Calculated properties

* Ir1 Si1 V6 (Pm-3): r²SCAN formation energy per atom -0.52 eV/atom
* Co2MnSn (Fm-3m): r²SCAN maximum on-site magnetic moment 3.40 μB, spontaneous magnetization 1.15 T, magnitude of the spin polarisation P at the Fermi energy 29 %, lowest energy among non-FM spin configurations, referenced to FM 103 meV per magnetic atom; vs measured: ordered moment 3.6 μB (L2_1, for Mn); Co2MnSn (Fm-3m): saturation magnetisation 0.993 T (298 K, effective magnetisation, includes small anisotropy contribution; 100 nm film, ferromagnetic resonance)
* Ge5Te4I2 (C2): vdW-DF-cx E_nonpolar − E_polar 2.1 meV/atom, polarization switching barrier 2.1 meV/atom
* Ba3 Ge1 H1 N3 (P-6m2): HSE calculated energy gap 0.83 eV
* Cu2 Na1 P2 (I4/mmm): r²SCAN volumetric mass density 4.73 g/cm³, energy above the convex hull of competing phases -52 meV/atom, energy of cohesion 3.50 eV/atom, DOS(EF) 0.21 per eV per atom
* Li2 Mg1 S4 Si1 (I-4): r²SCAN volumetric mass density 1.99 g/cm³, energy above the convex hull of competing phases 0 meV/atom, energy of cohesion 4.01 eV/atom
* Ba2RhO4 (I4/mmm): r²SCAN mean atomic volume 15.3 Å3/atom
* Zn(SeCN)2 (zinc(II) selenocyanate) (I-4): DD-RSH-CAM with spin-orbit coupling calculated energy gap 6.11 eV
* Ba1 Br6 Sc1 Tl1 (Pc): r²SCAN+rVV10 volumetric mass density 4.97 g/cm³, energy of cohesion 3.91 eV/atom
* As2 Se2 Te1 (R-3m): vdW-DF-cx net magnetization 0.00 μB per atom
* Cu1 Se2 Y1 (P3m1): r²SCAN+rVV10 mean atomic volume 22.8 Å3/atom
* Au1 Po1 Th1 (P4/nmm): r²SCAN net magnetization 0.00 μB per atom